Simulation summary

According to r2SCAN+U, CrAl3O6 in Pc has an avg. Bader vol. (Al) of 3.2 Å3, an avg. Bader vol. (Cr) of 7.5 Å3 and an avg. Bader vol. (O) of 11.9 Å3.
At the r2SCAN level, Ni4Y2GeAs3 in P-4m2 shows an avg. Bader vol. (Y) of 14.9 Å3, an avg. Bader vol. (Ni) of 13.4 Å3, an avg. Bader vol. (Ge) of 16.5 Å3 and an avg. Bader vol. (As) of 19.2 Å3.
According to r2SCAN, V2Pd4Cu3 in C2/m has an avg. Bader vol. (V) of 10.1 Å3, an avg. Bader vol. (Pd) of 16.4 Å3 and an avg. Bader vol. (Cu) of 12.1 Å3.
According to r2SCAN, PdNb3 in Cmmm has an avg. Bader vol. (Nb) of 16.8 Å3 and an avg. Bader vol. (Pd) of 17.9 Å3.